Computed values

Ag2AlGaTe4 (space group Pc) | SCAN+rVV10 (remark: doubtful: it includes the strain energy of another functional's geometry) | heat of formation: -0.23 eV/atom
Sn3Ge2S5Se5 (space group Cm), sheet, 1 layer | PBEsol+D3(BJ) | calculated direct gap E_g,dir: 0.475 eV